compound	case	method	remark	result
CO/Al3Sc(111), Al/Sc-terminated surface	slab cell with a surface area of 1.16 nm²	RPBE//rev-vdW-DF2	not checked against measurements	adsorption energy per adsorbate averaged over the adlayer, 3.4 per square nanometre, negative if bound -0.79 eV; adsorption energy per adsorbate averaged over the adlayer, 5.2 per square nanometre, negative if bound -0.68 eV; adsorption energy per adsorbate averaged over the adlayer, 6.9 per square nanometre, negative if bound -0.58 eV; adsorption energy per adsorbate averaged over the adlayer, 8.6 per square nanometre, negative if bound -0.47 eV; adsorption energy per adsorbate averaged over the adlayer, 10.3 per square nanometre, negative if bound -0.40 eV
CH3-covered Mo(110)	slab cell with a surface area of 1.12 nm²	rev-vdW-DF2	-	adsorption energy per adsorbate averaged over the adlayer, 10.7 per square nanometre, negative if bound -1.98 eV
NO-covered Ru(10-11)	slab cell with a surface area of 0.93 nm²	r²SCAN+rVV10//rev-vdW-DF2	-	adsorption energy per adsorbate averaged over the adlayer, 1.1 per square nanometre, negative if bound -3.19 eV; adsorption energy per adsorbate averaged over the adlayer, 3.2 per square nanometre, negative if bound -3.20 eV; adsorption energy per adsorbate averaged over the adlayer, 4.3 per square nanometre, negative if bound -3.14 eV; adsorption energy per adsorbate averaged over the adlayer, 7.6 per square nanometre, negative if bound -2.91 eV; adsorption energy per adsorbate averaged over the adlayer, 8.6 per square nanometre, negative if bound -2.92 eV; adsorption energy per adsorbate averaged over the adlayer, 9.7 per square nanometre, negative if bound -2.88 eV
PF3-covered Rh(111)	slab cell with a surface area of 1.01 nm²	optB88-vdW//rev-vdW-DF2	-	adsorption energy per adsorbate averaged over the adlayer, 1.0 per square nanometre, negative if bound -1.81 eV; adsorption energy per adsorbate averaged over the adlayer, 2.0 per square nanometre, negative if bound -1.83 eV; adsorption energy per adsorbate averaged over the adlayer, 3.0 per square nanometre, negative if bound -1.86 eV; adsorption energy per adsorbate averaged over the adlayer, 4.0 per square nanometre, negative if bound -1.88 eV; adsorption energy per adsorbate averaged over the adlayer, 5.0 per square nanometre, negative if bound -1.70 eV; adsorption energy per adsorbate averaged over the adlayer, 6.0 per square nanometre, negative if bound -1.47 eV